With HSE12s, we obtain for Zr4N (#65) a theoretical energy gap of 0.0 eV.
Calculations on CsPbO6I (#149) with mBEEF yield a theoretical energy gap of 1.9 eV.
Calculations on Hf2Mo (I4/mmm) (on the lattice of Ti2Mo) with HSE06 yield a theoretical energy gap of 0.0 eV.
Calculations on LiPd2Sn (#225) with r2SCAN yield a theoretical energy gap of 0.0 eV.